DFT results

[rVV10] WSnS2TeSe (P3m1, No. 156), neutral selenium monovacancy (V_{Se}), 24-atom cell: density of states within about 0.4 eV of the Fermi level = 0.289 states/eV per atom
[DFT-PBEsol] Y4Mg2Ge3Sb (Amm2, No. 38): density of states within about 0.4 eV of the Fermi level = 0.337 states/eV per atom, energy of mixing from MgY2Ge2 and MgY2Sb2 in the P4/mbm structure = 28.14 meV/atom
[WC] Ag (silver) (Fm-3m, No. 225): density of states within about 0.4 eV of the Fermi level = 0.292 states/eV per atom
[DFT-PBE] half-Heusler MnNiSb (F-43m, No. 216): density of states within about 0.4 eV of the Fermi level = 0.297 states/eV per atom, spin polarisation near the Fermi level = 68.62 %, largest spin moment on one atom = 3.687 μB; vs lab value: ordered moment 3.85 μB (half-Heusler, for Mn, spin moment only, XMCD sum rules)
[DFT-PBEsol] ordered Ge0.25Si0.75 (C2, No. 5), substitutional antimony on the germanium site (Sb_{Ge}), 12.5% Sb: density of states within about 0.4 eV of the Fermi level = 0.197 states/eV per atom
[DFT-PBE] Ta2Nb3N5 (P-6m2), neutral Nb-on-Ta antisite, 40-atom cell: density of states within about 0.4 eV of the Fermi level = 0.101 states/eV per atom
[PW91] CaCu5-type lanthanum pentanickel, neutral lanthanum monovacancy (V_{La}), 36-atom cell: density of states within about 0.4 eV of the Fermi level = 1.209 states/eV per atom, spin polarisation near the Fermi level = -34.12 %, largest spin moment on one atom = 0.424 μB
[DFT (r2SCAN)] silver subfluoride (Ag2F) (P-3m1), Na substituting for Ag, 25% Na: density of states within about 0.4 eV of the Fermi level = 0.110 states/eV per atom
[DFT-PBEsol] NiCr2O4 (nickel chromite) (Fd-3m, No. 227), neutral chromium-on-nickel antisite defect (Cr_{Ni}), 28-atom cell: density of states within about 0.4 eV of the Fermi level = 0.559 states/eV per atom, spin polarisation near the Fermi level = 48.91 %, net spin moment of the cell = 14.64 μB, largest spin moment on one atom = 2.850 μB
[DFT-PBEsol] PtRhO4 (Cmmm, No. 65), substitutional indium on the rhodium site (In_{Rh}), 1 in 4: density of states within about 0.4 eV of the Fermi level = 0.504 states/eV per atom
[DFT-PBEsol] Ti3TaSi4 (Pmmm, No. 47), neutral tantalum-on-titanium antisite defect (Ta_{Ti}) (site 2 of 3), 32-atom cell: density of states within about 0.4 eV of the Fermi level = 0.577 states/eV per atom
[PW91] Sn (tin) (P6_3/mmc, No. 194), substitutional antimony impurity (Sb_{Sn}) (site 1 of 2), 12.5% Sb: density of states within about 0.4 eV of the Fermi level = 0.342 states/eV per atom
[DFT-PBEsol] TiO (P-62m) (remark: doubtful): density of states within about 0.4 eV of the Fermi level = 0.187 states/eV per atom
[PBE+D3(BJ)] WMo2VS8 (Imm2): density of states within about 0.4 eV of the Fermi level = 0.234 states/eV per atom
[DFT-PBEsol] TiTa2C3 (I4/mmm, No. 139), substitutional manganese on the titanium site (Mn_{Ti}), 1 in 5: density of states within about 0.4 eV of the Fermi level = 0.332 states/eV per atom, spin polarisation near the Fermi level = -4.86 %, net spin moment of the cell = 1.708 μB, largest spin moment on one atom = 1.945 μB
[PBE+rVV10L] Zr4HfC2N3 (Cm, No. 8), substitutional boron on the carbon site (B_{C}) (next to 3 Hf and 3 Zr), 1 in 6: density of states within about 0.4 eV of the Fermi level = 0.263 states/eV per atom
[DFT-PBEsol] MnTaSi (P31m, No. 157), substitutional arsenic on the silicon site (As_{Si}) (next to 6 Mn and 3 Ta), 1 in 9: density of states within about 0.4 eV of the Fermi level = 0.713 states/eV per atom, spin polarisation near the Fermi level = 9.79 %, net spin moment of the cell = 4.773 μB, largest spin moment on one atom = 0.668 μB
[DFT-PBEsol] Ga2NAs (R3m, No. 160): density of states within about 0.4 eV of the Fermi level = 0.146 states/eV per atom
[DFT-PBE] TiPdZn2 (P4/mmm): density of states within about 0.4 eV of the Fermi level = 0.756 states/eV per atom
[WC] AlFe3H (Pm-3m, No. 221): density of states within about 0.4 eV of the Fermi level = 0.761 states/eV per atom, spin polarisation near the Fermi level = -62.88 %, largest spin moment on one atom = 2.091 μB
[PBE+D3(BJ)] VBiC2 (P3m1, No. 156), substitutional zirconium on the vanadium site (Zr_{V}) (5-fold site), 12.5% Zr: density of states within about 0.4 eV of the Fermi level = 0.458 states/eV per atom
[DFT-PBEsol] TiMoAl10 (P312), neutral Al vacancy (site 3 of 5), 36-atom cell (remark: doubtful): density of states within about 0.4 eV of the Fermi level = 0.590 states/eV per atom
[DFT-PBEsol] C3Si7 (Imm2): density of states within about 0.4 eV of the Fermi level = 0.186 states/eV per atom
[SCAN] In8CoLa2 (P4/mmm, No. 123), substitutional lead on the indium site (Pb_{In}) (site 3 of 3), 12.5% Pb: density of states within about 0.4 eV of the Fermi level = 0.490 states/eV per atom
[DFT-PBEsol] ordered Sn0.25Si1.25Ge0.5C (P3m1, No. 156), substitutional phosphorus on the germanium site (P_{Ge}) (3-fold site), 12.5% P: density of states within about 0.4 eV of the Fermi level = 0.187 states/eV per atom
[DFT-PBE] WNb5Ta2C2N6 (I4mm, No. 107): density of states within about 0.4 eV of the Fermi level = 0.420 states/eV per atom
[LAK] Ti4C3N (Pm-3m, No. 221), substitutional fluorine on the nitrogen site (F_{N}), 1 in 4: density of states within about 0.4 eV of the Fermi level = 0.240 states/eV per atom
[DFT (r2SCAN)] WNb4Ta3 (Pmmm, No. 47): density of states within about 0.4 eV of the Fermi level = 1.210 states/eV per atom, energy of mixing from Ta3W5 and Ta3Nb5 in the Pmmm structure = 14.79 meV/atom
[MS2] Ti3Ta2Nb3C4 (P3m1) (remark: doubtful: the average over energy may be far from the value at the Fermi level itself, and can even change the other way): density of states within about 0.4 eV of the Fermi level = 0.665 states/eV per atom
[r2SCAN+SOC] Ta2O2F3 (C2/c, No. 15), neutral tantalum monovacancy (V_{Ta}), 28-atom cell (remark: doubtful): density of states within about 0.4 eV of the Fermi level = 0.288 states/eV per atom
[DFT (r2SCAN)] AlPdY (P31m, No. 157): density of states within about 0.4 eV of the Fermi level = 0.627 states/eV per atom
[DFT-PBEsol] Co (Fm-3m), Mn substituting for Co, 12.5% Mn (remark: doubtful): density of states within about 0.4 eV of the Fermi level = 1.323 states/eV per atom